Relaxed structures from a DFT study of these cases:
- the reaction Zn* + F* + CH3COOH(g) → Zn(CH3COO)* + HF(g) at a top Zn atom (originally bonded to 5 F) on ZnF2(110)
- the reaction Zn(CH3COO)* + F* → Zn vacancy + ZnF(CH3COO)(g) at a top Zn atom (originally bonded to 5 F) on ZnF2(110)
- the reaction Zn* + 2 F* → Zn vacancy + ZnF2(g) at a top Zn atom (originally bonded to 5 F) on ZnF2(110)
- the reaction Zn* + 2 F* + CH3COOH(g) → Zn vacancy + ZnF(CH3COO)(g) + HF(g) at a top Zn atom (originally bonded to 5 F) on ZnF2(110)
- the vacancy left by removing a top Zn atom (originally bonded to 5 F) and 2 F on ZnF2(110)
- the etch reaction ZnF2(s) + CH3COOH(g) → ZnF(CH3COO)(g) + HF(g) of bulk ZnF2 (P42/mnm)
- a top Zn atom (originally bonded to 5 F) carrying 1 CH3COO (the surface has 1 F fewer) on ZnF2(110)

They can include metastable forms and reference structures, such as a clean host or a free molecule. Learned potentials proposed many of the starting structures, and made any amorphous part.

A slab (C2F95H3O2Zn48), relaxed in r2SCAN+rVV10 with the first 40 atoms held:
150
Lattice="13.2354 0 0 6.6177 12.4841 0 0 0 30" pbc="T T F"
F 0.038 0 6
F 6.654 0 6
F 6.655 3.121 6
F 13.273 3.121 6
F 6.655 6.242 6
F 13.272 6.242 6
F 6.656 9.364 6
F 13.272 9.363 6
F 4.474 1.561 6.997
F 11.092 1.561 6.997
F 4.474 4.682 6.997
F 11.091 4.682 6.997
F 4.474 7.803 6.997
F 11.091 7.803 6.997
F 11.091 10.924 6.997
F 17.709 10.924 6.997
Zn 6.56 1.561 7.133
Zn 13.178 1.561 7.133
Zn 6.56 4.682 7.133
Zn 13.178 4.682 7.133
Zn 6.56 7.803 7.133
Zn 13.178 7.803 7.133
Zn 6.56 10.924 7.133
Zn 13.178 10.924 7.133
F 2.024 1.561 7.246
F 8.642 1.561 7.245
F 8.642 4.682 7.246
F 15.259 4.682 7.246
F 8.642 7.803 7.246
F 15.259 7.803 7.245
F 8.642 10.924 7.246
F 15.259 10.924 7.246
Zn 3.267 0 7.312
Zn 9.885 0 7.311
Zn 3.267 3.121 7.311
Zn 9.884 3.121 7.311
Zn 9.884 6.242 7.312
Zn 16.502 6.242 7.311
Zn 9.884 9.363 7.312
Zn 16.502 9.363 7.311
F 13.066 0.005 8.557
F 6.46 3.123 8.56
F 13.082 3.125 8.556
F 6.456 6.243 8.561
F 13.08 6.243 8.555
F 6.46 9.363 8.56
F 13.081 9.359 8.555
F 13.066 12.481 8.557
F 3.423 0.006 9.26
F 3.406 3.122 9.266
F 10.038 3.15 9.265
F 3.407 6.243 9.265
F 10.034 6.243 9.287
F 10.038 9.335 9.265
F 16.642 9.363 9.265
F 16.659 12.479 9.26
F 1.328 1.552 10.416
F 7.933 1.55 10.408
F 7.945 4.691 10.447
F 14.563 4.686 10.441
F 7.945 7.795 10.448
F 14.564 7.8 10.44
F 7.933 10.936 10.409
F 14.565 10.933 10.414
Zn 9.925 1.561 10.522
Zn 13.245 3.113 10.544
Zn 13.241 6.243 10.543
Zn 13.246 9.373 10.543
Zn 9.925 10.925 10.524
Zn 6.614 0.001 10.559
Zn 13.231 0.001 10.561
Zn 3.313 1.564 10.562
Zn 6.634 3.124 10.56
Zn 3.318 4.683 10.555
Zn 9.936 4.703 10.62
Zn 6.622 6.243 10.564
Zn 9.936 7.783 10.62
Zn 16.553 7.803 10.555
Zn 6.634 9.362 10.561
Zn 16.549 10.922 10.561
F 5.299 1.567 10.689
F 11.917 1.564 10.684
F 5.301 4.678 10.681
F 11.935 4.682 10.701
F 5.301 7.808 10.681
F 11.936 7.803 10.702
F 11.918 10.922 10.683
F 18.534 10.919 10.69
F 3.206 0.002 11.843
F 9.826 0 11.844
F 9.769 3.081 11.817
F 9.769 9.403 11.817
F 3.206 3.129 11.857
F 9.844 6.242 11.939
F 16.463 6.243 11.855
F 16.444 9.357 11.859
F 13.478 3.07 12.54
F 13.481 9.415 12.538
F 0.162 0 12.566
F 6.783 0.001 12.563
F 6.785 3.12 12.562
F 6.744 6.243 12.568
F 13.472 6.244 12.57
F 6.784 9.367 12.562
F 11.278 4.543 13.6
F 11.28 7.939 13.598
Zn 3.363 0.016 13.792
Zn 3.337 3.135 13.807
Zn 9.948 3.095 13.765
Zn 3.388 6.244 13.8
Zn 9.952 9.388 13.766
Zn 16.577 9.353 13.808
Zn 16.597 12.47 13.794
F 11.221 1.545 13.871
F 4.595 1.575 13.864
F 4.591 4.672 13.909
Zn 13.283 4.65 13.877
F 4.593 7.816 13.912
Zn 13.286 7.837 13.875
F 11.221 10.938 13.861
F 17.833 10.913 13.872
Zn 6.677 1.561 13.986
Zn 13.295 1.558 14
Zn 6.721 4.683 13.993
Zn 10.098 6.242 13.96
Zn 6.724 7.803 13.993
Zn 6.681 10.926 13.988
Zn 13.295 10.928 13.992
F 8.761 1.529 14.126
F 8.795 4.654 14.11
F 15.353 4.715 14.134
F 8.798 7.83 14.11
F 15.356 7.773 14.133
F 8.766 10.958 14.128
F 2.148 1.575 14.156
F 15.384 10.911 14.154
F 6.57 0 15.128
F 13.198 0.003 15.135
F 6.592 3.119 15.124
F 13.204 3.157 15.115
F 6.592 6.243 15.125
F 13.201 9.331 15.112
F 6.6 9.367 15.125
O 12.98 6.245 15.162
O 10.83 6.245 15.801
C 12.05 6.253 16.066
C 12.5 6.285 17.488
H 13.055 7.213 17.649
H 13.192 5.459 17.66
H 11.656 6.231 18.169

A slab (C2F95H3O2Zn48), relaxed in r2SCAN+rVV10 with the first 40 atoms held:
150
Lattice="13.2354 0 0 6.6177 12.4841 0 0 0 30" pbc="T T F"
F 0.038 0 6
F 6.654 0 6
F 6.655 3.121 6
F 13.273 3.121 6
F 6.655 6.242 6
F 13.272 6.242 6
F 6.656 9.364 6
F 13.272 9.363 6
F 4.474 1.561 6.997
F 11.092 1.561 6.997
F 4.474 4.682 6.997
F 11.091 4.682 6.997
F 4.474 7.803 6.997
F 11.091 7.803 6.997
F 11.091 10.924 6.997
F 17.709 10.924 6.997
Zn 6.56 1.561 7.133
Zn 13.178 1.561 7.133
Zn 6.56 4.682 7.133
Zn 13.178 4.682 7.133
Zn 6.56 7.803 7.133
Zn 13.178 7.803 7.133
Zn 6.56 10.924 7.133
Zn 13.178 10.924 7.133
F 2.024 1.561 7.246
F 8.642 1.561 7.245
F 8.642 4.682 7.246
F 15.259 4.682 7.246
F 8.642 7.803 7.246
F 15.259 7.803 7.245
F 8.642 10.924 7.246
F 15.259 10.924 7.246
Zn 3.267 0 7.312
Zn 9.885 0 7.311
Zn 3.267 3.121 7.311
Zn 9.884 3.121 7.311
Zn 9.884 6.242 7.312
Zn 16.502 6.242 7.311
Zn 9.884 9.363 7.312
Zn 16.502 9.363 7.311
F 6.489 0.003 8.559
F 6.477 3.129 8.559
F 13.095 3.122 8.56
F 6.482 6.242 8.561
F 13.099 6.243 8.562
F 6.477 9.355 8.558
F 13.094 9.364 8.561
F 19.724 12.481 8.558
F 3.352 0.01 9.262
F 3.361 3.123 9.268
F 9.961 3.151 9.267
F 3.361 6.244 9.267
F 9.94 6.242 9.29
F 9.96 9.332 9.266
F 16.597 9.362 9.268
F 16.586 12.475 9.262
F 1.305 1.572 10.504
F 7.919 1.566 10.495
Zn 9.913 1.557 10.524
F 14.535 4.681 10.501
F 14.535 7.804 10.502
Zn 6.58 9.373 10.549
F 7.919 10.92 10.495
Zn 9.913 10.928 10.523
F 14.54 10.913 10.505
Zn 6.604 0 10.568
Zn 13.222 0.002 10.568
F 5.27 1.547 10.61
F 11.903 1.546 10.609
Zn 3.288 1.567 10.568
Zn 6.581 3.113 10.553
Zn 13.196 3.124 10.566
Zn 3.28 4.683 10.559
F 5.267 4.682 10.623
F 7.902 4.684 10.563
Zn 9.899 4.701 10.627
F 11.892 4.688 10.63
Zn 6.577 6.242 10.554
Zn 13.203 6.242 10.573
F 5.267 7.803 10.626
F 7.901 7.8 10.565
Zn 9.899 7.781 10.628
F 11.892 7.797 10.631
Zn 16.515 7.803 10.559
Zn 13.195 9.362 10.567
F 11.903 10.939 10.609
Zn 16.523 10.918 10.568
F 18.505 10.939 10.608
F 9.936 3.073 11.824
F 9.937 9.412 11.822
F 3.241 0.003 11.852
F 3.266 3.132 11.873
F 9.905 6.24 11.945
F 16.481 6.243 11.866
F 16.5 9.354 11.872
F 16.477 12.481 11.853
F 0.058 0.002 12.578
F 6.676 0.001 12.577
F 6.545 3.065 12.557
F 13.256 3.125 12.572
F 6.514 6.241 12.589
F 13.287 6.242 12.581
F 6.54 9.427 12.553
F 13.257 9.36 12.573
F 8.629 4.531 13.701
F 8.625 7.955 13.688
Zn 3.299 0.017 13.805
Zn 3.332 3.137 13.826
Zn 9.969 3.092 13.78
Zn 16.492 6.243 13.816
Zn 9.967 9.391 13.777
Zn 16.563 9.351 13.825
Zn 16.534 12.469 13.807
Zn 6.631 4.653 13.909
Zn 6.621 7.838 13.887
F 11.174 1.519 13.969
F 4.545 1.573 14.013
Zn 6.631 1.561 14.022
Zn 13.25 1.557 14.002
F 4.56 4.728 14.049
F 11.122 4.67 14.026
Zn 13.194 4.683 14.011
Zn 9.793 6.241 13.984
F 4.557 7.764 14.039
F 11.12 7.815 14.025
Zn 13.192 7.802 14.01
Zn 6.633 10.925 14.022
Zn 13.247 10.928 14.001
F 17.78 10.913 14.017
F 11.172 10.964 13.966
F 2.09 1.578 14.052
F 8.71 1.55 14.06
F 15.32 4.664 14.06
F 15.319 7.821 14.06
F 8.71 10.935 14.057
F 15.324 10.909 14.051
F 13.201 3.115 15.143
F 6.606 3.157 15.144
F 13.247 6.243 15.147
F 6.614 9.325 15.141
F 13.201 9.37 15.142
F 6.611 0.003 15.155
O 6.92 6.254 15.197
F 19.849 12.482 15.156
O 9.073 6.267 15.834
C 7.853 6.311 16.096
C 7.406 6.463 17.512
H 6.903 7.429 17.6
H 6.668 5.694 17.742
H 8.246 6.416 18.198

A slab (C2F95H3O2Zn48), relaxed in r2SCAN+rVV10 with the first 40 atoms held:
150
Lattice="13.2354 0 0 6.6177 12.4841 0 0 0 30" pbc="T T F"
F 0.038 0 6
F 6.654 0 6
F 6.655 3.121 6
F 13.273 3.121 6
F 6.655 6.242 6
F 13.272 6.242 6
F 6.656 9.364 6
F 13.272 9.363 6
F 4.474 1.561 6.997
F 11.092 1.561 6.997
F 4.474 4.682 6.997
F 11.091 4.682 6.997
F 4.474 7.803 6.997
F 11.091 7.803 6.997
F 11.091 10.924 6.997
F 17.709 10.924 6.997
Zn 6.56 1.561 7.133
Zn 13.178 1.561 7.133
Zn 6.56 4.682 7.133
Zn 13.178 4.682 7.133
Zn 6.56 7.803 7.133
Zn 13.178 7.803 7.133
Zn 6.56 10.924 7.133
Zn 13.178 10.924 7.133
F 2.024 1.561 7.246
F 8.642 1.561 7.245
F 8.642 4.682 7.246
F 15.259 4.682 7.246
F 8.642 7.803 7.246
F 15.259 7.803 7.245
F 8.642 10.924 7.246
F 15.259 10.924 7.246
Zn 3.267 0 7.312
Zn 9.885 0 7.311
Zn 3.267 3.121 7.311
Zn 9.884 3.121 7.311
Zn 9.884 6.242 7.312
Zn 16.502 6.242 7.311
Zn 9.884 9.363 7.312
Zn 16.502 9.363 7.311
F 6.459 6.267 8.544
F 19.691 12.464 8.542
F 6.468 3.116 8.552
F 13.082 3.119 8.552
F 13.089 6.243 8.554
F 6.467 9.361 8.565
F 13.088 9.366 8.553
F 13.078 12.482 8.554
F 3.39 3.113 9.26
F 10.011 3.139 9.261
F 3.422 6.254 9.267
F 9.964 6.288 9.293
F 9.951 9.33 9.294
F 16.679 9.365 9.267
F 9.982 12.454 9.268
F 16.662 12.479 9.265
F 7.937 1.542 10.441
F 1.315 1.583 10.406
F 7.926 4.654 10.42
F 14.566 4.687 10.428
F 14.574 7.809 10.43
F 14.573 10.928 10.419
Zn 13.228 0.035 10.5
Zn 3.304 1.558 10.547
Zn 9.92 1.566 10.545
Zn 6.613 6.204 10.497
F 7.894 10.915 10.543
F 11.907 1.58 10.626
Zn 6.612 3.1 10.565
Zn 13.23 3.141 10.562
F 5.279 4.648 10.588
Zn 3.302 4.679 10.558
Zn 9.922 4.704 10.58
Zn 13.23 6.251 10.551
F 7.898 7.816 10.6
F 11.92 7.81 10.647
Zn 16.549 7.803 10.559
Zn 6.605 9.367 10.551
Zn 13.234 9.366 10.55
Zn 9.921 10.9 10.582
Zn 16.546 10.927 10.557
Zn 13.229 12.473 10.555
F 5.288 1.545 10.654
F 11.917 4.691 10.654
F 5.313 7.818 10.731
Zn 9.926 7.801 10.729
F 11.916 10.922 10.655
F 18.546 10.922 10.726
F 3.18 0.021 11.835
F 9.83 3.096 11.832
F 3.227 3.123 11.858
F 9.812 6.178 11.917
F 16.517 6.247 11.868
F 9.833 9.429 11.917
F 16.49 9.367 11.858
F 16.501 12.476 11.865
F 0.103 0.159 12.492
F 6.6 6.044 12.474
F 13.473 6.226 12.528
F 13.476 9.406 12.53
F 6.708 3.079 12.573
F 13.379 3.133 12.568
F 13.385 12.476 12.553
F 6.579 9.409 12.751
F 11.282 7.799 13.467
Zn 6.642 7.617 13.663
F 8.571 7.824 13.675
Zn 6.67 11.112 13.737
Zn 9.963 0.004 13.822
Zn 3.345 3.121 13.813
Zn 9.956 3.13 13.788
F 11.22 4.634 13.819
Zn 3.335 6.237 13.823
Zn 16.543 9.368 13.803
F 11.186 10.986 13.841
Zn 9.93 12.477 13.79
F 4.569 1.557 13.897
F 11.208 1.55 13.929
Zn 13.24 7.808 13.911
Zn 6.657 1.535 13.987
Zn 13.278 1.64 14.031
F 4.582 4.691 13.977
Zn 13.256 4.713 13.988
Zn 9.975 6.285 13.975
F 4.633 7.847 13.971
Zn 9.998 9.31 13.96
Zn 13.247 10.921 13.976
F 17.869 10.89 13.996
F 8.64 10.952 14.019
F 2.114 1.563 14.125
F 8.748 1.557 14.096
Zn 6.681 4.616 14.051
F 8.71 4.628 14.055
F 15.362 4.673 14.104
F 15.393 7.793 14.11
F 15.392 10.938 14.123
F 6.608 6.3 15.055
F 13.21 6.285 15.1
F 13.198 9.346 15.084
F 13.232 12.467 15.129
F 19.808 12.466 15.079
F 6.557 3.07 15.172
F 13.22 3.17 15.171
O 10.108 6.696 15.853
O 10.035 8.953 15.852
C 10.18 7.826 16.414
C 10.495 7.839 17.879
H 11.58 7.941 17.969
H 10.195 6.905 18.348
H 10.036 8.697 18.364

A slab (C2F95H3O2Zn48), relaxed in r2SCAN+rVV10 with the first 40 atoms held:
150
Lattice="13.2354 0 0 6.6177 12.4841 0 0 0 30" pbc="T T F"
F 0.038 0 6
F 6.654 0 6
F 6.655 3.121 6
F 13.273 3.121 6
F 6.655 6.242 6
F 13.272 6.242 6
F 6.656 9.364 6
F 13.272 9.363 6
F 4.474 1.561 6.997
F 11.092 1.561 6.997
F 4.474 4.682 6.997
F 11.091 4.682 6.997
F 4.474 7.803 6.997
F 11.091 7.803 6.997
F 11.091 10.924 6.997
F 17.709 10.924 6.997
Zn 6.56 1.561 7.133
Zn 13.178 1.561 7.133
Zn 6.56 4.682 7.133
Zn 13.178 4.682 7.133
Zn 6.56 7.803 7.133
Zn 13.178 7.803 7.133
Zn 6.56 10.924 7.133
Zn 13.178 10.924 7.133
F 2.024 1.561 7.246
F 8.642 1.561 7.245
F 8.642 4.682 7.246
F 15.259 4.682 7.246
F 8.642 7.803 7.246
F 15.259 7.803 7.245
F 8.642 10.924 7.246
F 15.259 10.924 7.246
Zn 3.267 0 7.312
Zn 9.885 0 7.311
Zn 3.267 3.121 7.311
Zn 9.884 3.121 7.311
Zn 9.884 6.242 7.312
Zn 16.502 6.242 7.311
Zn 9.884 9.363 7.312
Zn 16.502 9.363 7.311
F 6.453 0.002 8.558
F 13.067 0.002 8.557
F 6.463 3.124 8.56
F 13.076 3.121 8.556
F 6.46 6.24 8.564
F 13.075 6.244 8.556
F 6.46 9.357 8.561
F 13.075 9.364 8.558
F 3.431 0.011 9.258
F 3.424 3.119 9.263
F 10.03 3.143 9.27
F 3.427 6.24 9.262
F 10.022 6.244 9.286
F 10.03 9.339 9.262
F 16.658 9.364 9.263
F 16.654 12.483 9.26
F 1.33 1.555 10.411
F 7.938 1.551 10.417
F 7.951 4.688 10.447
F 14.569 4.681 10.411
F 14.569 7.809 10.412
F 7.936 10.93 10.408
F 14.565 10.926 10.42
Zn 9.929 1.563 10.535
Zn 13.251 3.119 10.55
Zn 13.25 6.245 10.548
F 7.943 7.794 10.461
Zn 9.928 10.926 10.52
Zn 0.001 0.003 10.559
Zn 3.318 1.565 10.562
Zn 6.64 3.12 10.557
Zn 3.32 4.681 10.551
Zn 9.943 4.7 10.607
Zn 6.625 6.238 10.565
Zn 9.93 7.788 10.607
Zn 16.554 7.803 10.551
Zn 6.626 9.364 10.559
Zn 13.241 9.364 10.556
Zn 16.548 10.921 10.558
Zn 13.237 12.481 10.557
F 5.307 1.57 10.703
F 11.916 1.569 10.69
F 5.308 4.669 10.699
F 11.929 4.68 10.688
F 5.306 7.796 10.693
F 11.922 7.801 10.696
F 11.919 10.924 10.68
F 18.534 10.926 10.684
F 9.825 0 11.84
F 9.756 3.099 11.843
F 16.448 6.243 11.844
F 9.808 9.402 11.818
F 9.809 12.481 11.834
F 3.198 3.129 11.851
F 9.841 6.241 11.94
F 16.455 9.355 11.855
F 13.468 3.092 12.543
F 13.473 6.253 12.535
F 13.458 9.385 12.549
F 0.172 0.003 12.559
F 6.843 3.118 12.573
F 6.782 6.199 12.577
F 6.768 9.375 12.556
F 13.408 12.475 12.56
F 11.254 4.603 13.607
F 11.292 7.962 13.73
Zn 3.347 0.018 13.784
F 11.21 1.531 13.844
F 4.592 1.558 13.785
Zn 3.351 3.128 13.803
Zn 9.978 3.076 13.777
F 4.597 4.686 13.848
Zn 3.363 6.238 13.791
Zn 16.61 9.342 13.805
Zn 9.942 9.419 13.769
Zn 16.581 12.454 13.79
Zn 13.289 4.668 13.931
Zn 10.219 6.323 13.907
F 4.625 7.784 13.88
F 17.839 10.908 13.871
F 11.216 10.951 13.864
Zn 6.667 1.537 13.978
Zn 13.298 1.554 13.982
Zn 6.679 4.635 13.971
Zn 6.731 7.783 13.976
Zn 13.33 7.822 13.963
F 8.78 7.863 14.006
Zn 6.675 10.915 13.992
Zn 13.299 10.918 13.99
F 8.746 1.499 14.145
F 15.392 10.896 14.13
F 8.751 10.97 14.134
F 2.152 1.578 14.168
F 15.377 4.69 14.151
F 15.4 7.785 14.157
O 8.757 4.447 14.537
F 13.028 6.238 15.041
F 6.38 3.077 15.122
F 13.149 3.126 15.098
F 6.635 6.206 15.13
F 6.6 9.341 15.118
F 13.254 9.362 15.129
F 13.188 12.475 15.133
F 19.8 12.482 15.122
C 9.056 4.931 15.733
O 9.826 5.898 15.806
H 8.369 3.231 16.821
C 8.458 4.309 16.939
H 7.441 4.699 17.027
H 9.029 4.583 17.821
